Calculated properties

Crystal, Symmetry, System, Method, Remark, Result
Y2Ni2Te, "P-6m2, No. 187", -, DFT (PBEsol), -, density of states within about 0.2 eV of the Fermi level 1.194 states/eV per atom; shear modulus (Hill average) 28.78 GPa; Young's modulus (Hill average) 77.66 GPa; elastic constant C11 121.0 GPa; elastic constant C12 68.45 GPa; elastic constant C13 64.25 GPa
NiNbTe, P3m1, on the lattice of NiSbTe, DFT-LDA, -, net magnetic moment 0.00 μB per atom
RbLiMgSe2, "I-4m2, No. 119", -, GW (G₀W₀@HSE06), -, calculated smallest direct gap 4.635 eV
Cd3ZnS2Se2, "R3m, No. 160", -, DFT (PBEsol), -, formation energy -0.63 eV per atom
Hf3TiN4, "P4/mmm, No. 123", -, DFT (PBEsol), -, resistivity at 300 K 18.6 μΩ cm
Sc2Si2S7, "C2/m, No. 12", -, DFT (PBEsol), -, formation energy -1.09 eV per atom
Ag2SiS3, Cc, at 2 GPa, DFT (PBEsol), -, longest distance from S to its first shell of neighbours 2.502 Å; change in volume -3.007 %
Ge3Sn5, "P-43m, No. 215", -, PET-OMAD-S (machine-learned potential), -, volume 30.0 Å³ per atom
Ge9Si, "R3m, No. 160", -, DFT (r2SCAN), -, lattice constant a 3.995 Å; lattice constant c 48.88 Å; density 5.028 g/cm³; mean distance to the nearest neighbour 2.438 Å
Sr2NiGe, "R3m, No. 160", -, SevenNet-0 (machine-learned potential), -, bulk modulus 14 GPa
BaHgO2, P63/mmc, -, DFT (r2SCAN), -, lowest optical phonon at the zone centre (negative if imaginary) 17.49 cm⁻¹; mean lattice thermal conductivity at 300 K 6.575 W/(m K); lattice thermal conductivity across the c axis at 300 K 5.367 W/(m K); lattice thermal conductivity along the c axis at 300 K 8.990 W/(m K); mean lattice thermal conductivity at 300 K with a single isotope of each element 6.612 W/(m K)
Ti2V3S4Se6, "P3m1, No. 156", at the lattice parameters of Ti2Sn3S4Se6, r2SCAN+rVV10, -, net magnetic moment 0.21 μB per atom
TiSnS3Se, "Cm, No. 8", -, optB86b-vdW, doubtful: it includes the strain energy of another functional's geometry, formation energy -0.88 eV per atom
Li2SnPbBr6, Pm, -, SevenNet-0 (machine-learned potential), -, volume 35.5 Å³ per atom
Li3ScAs2, "P-3m1, No. 164", -, vdW-DF2, -, formation energy -0.93 eV per atom
Ba2Y2Ag2SeS5, "Cm, No. 8", at the lattice parameters of Ba2La2Ag2SeS5, DFT (r2SCAN), -, mean electronic relative permittivity 5.864; long-wavelength refractive index (mean over directions) 2.422
Ti3Pt3Sn2Si, "P3m1, No. 156", -, SCAN+rVV10, -, formation energy -1.14 eV per atom
HfCu3S4, "P-43m, No. 215", -, vdW-DF2, -, volume 24.4 Å³ per atom
Hg4SSe3, "Pm, No. 6", -, WC, doubtful: it includes the strain energy of another functional's geometry, formation energy -0.21 eV per atom
Mg4TaVAs6, "Cm, No. 8", -, PET-OMAD-S (machine-learned potential), -, lowest optical phonon at the zone centre (negative if imaginary) 35.37 cm⁻¹
BaIrSiO6, P312, -1% uniaxial strain along [11-20], DFT (r2SCAN), -, lattice constant c 5.820 Å; density 6.066 g/cm³; mean distance to the nearest neighbour 1.903 Å; shortest distance from O to its first shell of neighbours 1.786 Å; longest distance from O to its first shell of neighbours 1.933 Å; mean transverse strain 0.349 %
H2CdO2, "Cm, No. 8", -, AFQMC, -, cohesive energy 3.433 eV/atom
MnSF, P3m1, -, LDA (VWN), not the ground state, density of states within about 0.2 eV of the Fermi level 0.571 states/eV per atom; mean Fermi velocity 2.031 10⁵ m/s; spin polarisation near the Fermi level 54.46 %; largest spin moment on one atom 3.644 μB
V3Re, "P4/mmm, No. 123", -, DFT (PBEsol), -, lowest optical phonon at the zone centre (negative if imaginary) 156.1 cm⁻¹